Computed values

| compound | case | functional | remark | result |
|---|---|---|---|---|
| polar orthorhombic (Pca21) Hf0.25Zr0.75O2 with Ge on 3.12% of the cation sites | stress-free, one quasi-random Zr24Hf7GeO64 cell, uniform polarization reversal with the polar and spacer layers swapping roles | HSE06 on r2SCAN+rVV10 geometries | not checked against measurements; may be too low, as this method's own top may lie elsewhere; another path to the same state is lower | polarization reversal barrier 32.4 meV per formula unit |
| wurtzite AlN with Ga on 8.33% of the cation sites and La on 8.33% of the cation sites | stress-free, one quasi-random Al40Ga4La4N48 cell, lowest unconstrained path found for polarization reversal in 48 formula units | HSE06 on r2SCAN+rVV10 geometries | not checked against measurements | polarization reversal barrier 63.2 meV per formula unit |
| polar orthorhombic (Pca21) HfO2 with Y on 6.25% of the cation sites and Ta on 6.25% of the cation sites | (001) film at 0% biaxial strain, one quasi-random Hf28Y2Ta2O64 cell, uniform polarization reversal with oxygen crossing the cation planes, through Pbcm | PBEsol | not checked against measurements | polarization reversal barrier 164.6 meV per formula unit; energy of the polarization-reversed state with respect to the starting state, for a fixed dopant arrangement 0.0 meV per formula unit; Psp (half the switching charge along c) 67.9 μC cm⁻² |
| polar orthorhombic (Pca21) ZrO2 with La on 6.25% of the cation sites and compensating vacancies on 1.56% of the O sites | (001) layer under equibiaxial strain of -1%, one Zr30La2O63 special quasi-random cell, domain-wall-free switching through Pbcm with oxygen displaced across the cation layers | r2SCAN+rVV10 | not checked against measurements | polarization reversal barrier 122.0 meV per formula unit; energy of the polarization-reversed state with respect to the starting state, for a fixed dopant arrangement 4.8 meV per formula unit; Psp (half the switching charge along c) 64.5 μC cm⁻² |
| polar orthorhombic (Pca21) Hf0.5Zr0.5O2 with Ho on 12.5% of the cation sites and compensating vacancies on 3.12% of the O sites | 0 GPa, one Hf14Zr14Ho4O62 quasirandom supercell, spatially uniform +P to −P switching, cross-plane oxygen motion through Pbcm | r2SCAN+rVV10 | not checked against measurements | polarization reversal barrier 167.3 meV per formula unit; energy of the polarization-reversed state with respect to the starting state, for a fixed dopant arrangement 22.7 meV per formula unit; Psp (half the switching charge along c) 70.4 μC cm⁻² |
| polar orthorhombic (Pca21) ZrO2 with Zn on 3.12% of the cation sites and compensating vacancies on 1.56% of the O sites | (111) film, in-plane biaxial strain -2%, a single quasi-random Zr31ZnO63 configuration, best (lowest) unconstrained path found for reversing P in 32 f.u. | r2SCAN | not checked against measurements | polarization reversal barrier 18.6 meV per formula unit |
| polar orthorhombic (Pca21) HfO2 with Mg on 6.25% of the cation sites and compensating vacancies on 3.12% of the O sites | biaxially strained (-2%) (111) film, single Hf30Mg2O62 SQS, coherent polarization reversal by exchange of the polar and nonpolar spacer layers | r2SCAN+rVV10 | not checked against measurements | polarization reversal barrier 59.5 meV per formula unit; energy of the polarization-reversed state with respect to the starting state, for a fixed dopant arrangement 49.3 meV per formula unit; Psp (half the switching charge along c) 47.9 μC cm⁻²; out-of-plane spontaneous polarization 28.6 μC cm⁻² |
| (Sr, Ge)-codoped w-GaN with Sr on 8.33% and Ge on 8.33% of cation sites | stress-free, one Ga40Sr4Ge4N48 SQS, homogeneous ferroelectric reversal along the path through the layered-hexagonal nonpolar reference | r2SCAN+rVV10 | not checked against measurements | polarization reversal barrier 455.2 meV per formula unit; energy of the polarization-reversed state with respect to the starting state, for a fixed dopant arrangement 3.2 meV per formula unit; Psp (half the switching charge along c) 129.7 μC cm⁻² |
| wurtzite ZnO doped with Ga (12.5% of cation sites), charge-compensated by cation vacancies (6.25% of cation sites) | stress-free, one Zn39Ga6O48 SQS, homogeneous ferroelectric reversal along the path through the layered-hexagonal nonpolar reference | HSE06 on r2SCAN+rVV10 geometries | not checked against measurements | polarization reversal barrier 86.6 meV per formula unit |
| w-ZnS:Cd with Cd at 50% of cation sites | stress-free, one Zn24Cd24S48 SQS, homogeneous ferroelectric reversal along the path through the layered-hexagonal nonpolar reference | r2SCAN | not checked against measurements | polarization reversal barrier 261.5 meV per formula unit; energy of the polarization-reversed state with respect to the starting state, for a fixed dopant arrangement 0.3 meV per formula unit; Psp (half the switching charge along c) 57.6 μC cm⁻² |
| polar orthorhombic (Pca21) ZrO2 with Ga on 6.25% of the cation sites and compensating vacancies on 1.56% of the O sites | (111) film, in-plane biaxial strain -1%, a single quasi-random Zr30Ga2O63 configuration, best (lowest) unconstrained path found for reversing P in 32 f.u. | r2SCAN+rVV10 | not checked against measurements; the polar phase is strongly distorted | polarization reversal barrier 18.0 meV per formula unit |
| polar orthorhombic (Pca21) ZrO2 with Be on 3.12% of the cation sites and compensating vacancies on 1.56% of the O sites | biaxially strained (0%) (001) film, single Zr31BeO63 SQS, coherent polarization reversal by exchange of the polar and nonpolar spacer layers | LDA | not checked against measurements | polarization reversal barrier 21.5 meV per formula unit; energy of the polarization-reversed state with respect to the starting state, for a fixed dopant arrangement -5.1 meV per formula unit; Psp (half the switching charge along c) 48.2 μC cm⁻² |
| polar orthorhombic (Pca21) HfO2 with N on 3.12% of the anion sites and F on 3.12% of the anion sites | stress-free, Hf32O60N2F2 cell, uniform polarization reversal through the tetragonal structure | r2SCAN | not checked against measurements; the tetragonal structure is distorted | polarization reversal barrier 84.8 meV per formula unit; energy of the polarization-reversed state with respect to the starting state, for a fixed dopant arrangement -0.1 meV per formula unit; Psp (half the switching charge along c) 49.5 μC cm⁻² |
| wurtzite GaN with Be on 16.7% of the cation sites and Ge on 16.7% of the cation sites | stress-free, one quasi-random Ga32Be8Ge8N48 cell, lowest unconstrained path found for polarization reversal in 48 formula units | HSE06 on r2SCAN+rVV10 geometries | not checked against measurements | polarization reversal barrier 94.4 meV per formula unit |
| w-ZnS:Cd with Cd at 25% of cation sites | zero stress, one Zn36Cd12S48 SQS supercell, best unconstrained minimum-energy path found for switching 48 f.u. | r2SCAN | not checked against measurements | polarization reversal barrier 74.7 meV per formula unit |
| wurtzite Zn0.67Mg0.33O doped with Sc (4.17% of cation sites), charge-compensated by cation vacancies (2.08% of cation sites) | zero stress, one Zn29Mg16Sc2O48 SQS supercell, best unconstrained minimum-energy path found for switching 48 f.u. | r2SCAN | not checked against measurements | polarization reversal barrier 28.3 meV per formula unit |